platinum (Pt) (space group Fm-3m), free-standing [110] nanowire (d = 0.46 nm), 3 atoms per unit cell, T = 300 K, transport along the wire axis; RPBE on rescaled PBEsol geometries (remark: not checked against measurements; functionals differ widely on its moments; its moments gain little, and may vanish with more k-points); ballistic conductance (Fermi level shifted by -0.2 eV): 4.59 G₀; ballistic conductance (Fermi level shifted by -0.1 eV): 5.50 G₀; ballistic conductance (Fermi level shifted by +0.1 eV): 5.11 G₀; ballistic conductance (Fermi level shifted by +0.2 eV): 4.32 G₀
TaN (space group P-6m2), free-standing 0.43 nm diameter [2-1-10] nanowire, 4 atoms per repeat, as Ta2N2, 300 K, current along the wire; PBEsol on rescaled r2SCAN geometries (remark: not checked against measurements); ballistic conductance: 1.67 G₀; ballistic conductance per cross-sectional area: 0.888 ×10¹⁵ S/m²; ratio to the bulk's ballistic conductance per area: 19.1; ratio to the bulk's conductivity (at the same constant relaxation time): 26.7; share of the ballistic conductance in the better-conducting spin channel: 90 %
scandium trialuminide (Al3Sc) (space group Pm-3m), free-standing [100] nanowire (d = 1.73 nm), periodic Al42Sc14 cell of 56 atoms, current parallel to the wire, at 300 K; RPBE on rescaled r2SCAN geometries (remark: not checked against measurements); ballistic conductance: 10.4 G₀; ballistic conductance per cross-sectional area: 0.337 ×10¹⁵ S/m²; ratio to the bulk's ballistic conductance per area: 0.588; ratio to the bulk's conductivity (at the same constant relaxation time): 0.346
WC (space group P-6m2), free-standing 1.54 nm diameter [2-1-10] nanowire, 52 atoms per repeat, as W26C26, 300 K, current along the wire; RPBE on rescaled r2SCAN geometries (remark: not checked against measurements; functionals differ widely on its moments; its moments gain little, and may vanish with more k-points; the k-mesh may miscount a channel); ballistic conductance: 10.9 G₀; ballistic conductance per cross-sectional area: 0.447 ×10¹⁵ S/m²; ratio to the bulk's ballistic conductance per area: 1.63; ratio to the bulk's conductivity (at the same constant relaxation time): 1.31; share of the ballistic conductance in the majority spin channel: 49 %
niobium disilicide (NbSi2) (space group P6222), free-standing [0001] nanowire (d = 0.65 nm), periodic Nb5Si10 cell of 15 atoms, current parallel to the wire, at 300 K; RPBE on rescaled r2SCAN geometries (remark: not checked against measurements; partly reconstructed from the ideal cut); ballistic conductance: 2.83 G₀; ballistic conductance per cross-sectional area: 0.647 ×10¹⁵ S/m²; ratio to the bulk's ballistic conductance per area: 1.90; ratio to the bulk's conductivity (at the same constant relaxation time): 1.55
titanium mononitride (TiN) (space group Fm-3m), free-standing [100] nanowire (d = 0.48 nm), periodic Ti4N4 cell of 8 atoms, current parallel to the wire, at 300 K; PBEsol on rescaled r2SCAN geometries (remark: not checked against measurements); ballistic conductance: 3.00 G₀; ballistic conductance per cross-sectional area: 1.31 ×10¹⁵ S/m²; ratio to the bulk's ballistic conductance per area: 1.16; ratio to the bulk's conductivity (at the same constant relaxation time): 0.988
molybdenum (Mo) (space group Im-3m), free-standing [100] nanowire (d = 1.69 nm), 45 atoms per unit cell, T = 300 K, transport along the wire axis; RPBE on rescaled r2SCAN geometries (remark: not checked against measurements); ballistic conductance: 31.8 G₀; ballistic conductance per cross-sectional area: 1.09 ×10¹⁵ S/m²; ratio to the bulk's ballistic conductance per area: 0.872; ratio to the bulk's conductivity (at the same constant relaxation time): 0.478
PtAl (space group P213), free-standing 0.61 nm diameter [110] nanowire, 14 atoms per repeat, as Al7Pt7, 300 K, current along the wire; PBEsol on rescaled r2SCAN geometries (remark: not checked against measurements; partly reconstructed from the ideal cut); ballistic conductance: 2.41 G₀; ballistic conductance per cross-sectional area: 0.636 ×10¹⁵ S/m²; ratio to the bulk's ballistic conductance per area: 3.14; ratio to the bulk's conductivity (at the same constant relaxation time): 2.86
TiSi2 (space group Fddd), free-standing 0.81 nm diameter [010] nanowire, with a the shortest axis and c the longest, 30 atoms per repeat, as Ti10Si20, 300 K, current along the wire; PBEsol on rescaled r2SCAN geometries (remark: not checked against measurements; partly reconstructed from the ideal cut; functionals differ widely on its moments; very sensitive to the Fermi level); ballistic conductance (Fermi level shifted by -0.2 eV): 2.35 G₀; ballistic conductance (Fermi level shifted by -0.1 eV): 2.17 G₀; ballistic conductance (Fermi level shifted by +0.1 eV): 2.89 G₀; ballistic conductance (Fermi level shifted by +0.2 eV): 2.74 G₀
elemental silver (Ag) (space group Fm-3m), free-standing [110] nanowire (d = 1.03 nm), 14 atoms per unit cell, T = 300 K, transport along the wire axis; RPBE on rescaled r2SCAN geometries (remark: not checked against measurements); ballistic conductance: 9.99 G₀; ballistic conductance per cross-sectional area: 0.883 ×10¹⁵ S/m²; ratio to the bulk's ballistic conductance per area: 1.02; ratio to the bulk's conductivity (at the same constant relaxation time): 0.996
Rh (space group Fm-3m), free-standing 0.43 nm diameter [111] nanowire, 7 atoms per repeat, 300 K, current along the wire; RPBE on rescaled r2SCAN geometries (remark: not checked against measurements; functionals differ widely on its moments; another spin state competes); ballistic conductance: 2.76 G₀; ballistic conductance per cross-sectional area: 1.42 ×10¹⁵ S/m²; ratio to the bulk's ballistic conductance per area: 0.659; ratio to the bulk's conductivity (at the same constant relaxation time): 0.273; share of the ballistic conductance in the majority spin channel: 45 %
moly disilicide (MoSi2) (space group I4/mmm), free-standing [110] nanowire (d = 1.65 nm), periodic Mo24Si48 cell of 72 atoms, current parallel to the wire, at 300 K; PBEsol on rescaled r2SCAN geometries (remark: not checked against measurements; the k-mesh may miscount a channel); ballistic conductance: 4.64 G₀; ballistic conductance per cross-sectional area: 0.170 ×10¹⁵ S/m²; ratio to the bulk's ballistic conductance per area: 1.40; ratio to the bulk's conductivity (at the same constant relaxation time): 0.368